DFT results

InGaZnO$_{4}$ (amorphous), Zn atom (neighbours O at 2.02 and 2.09 Å; H at 1.63 and 1.70 Å; nearest metal Ga at 3.08 Å; 1.54 Å from the defect) at an O vacancy holding two H (charge 0; as two H on metals; the missing O was bonded to 1 Ga and 2 Zn; nearest metals Zn at 1.5 Å, Zn at 2.7 Å, Zn at 2.8 Å, Zn at 3.5 Å and Ga at 3.5 Å); LAK on r²SCAN geometries (remark: such values missed their lab check; a learned potential made the glass; the structure isn't a minimum in HSE06; includes a lasting rearrangement of the glass); ⁶⁷Zn quadrupole coupling constant (C_Q) 14.0 MHz; quadrupolar asymmetry 0.06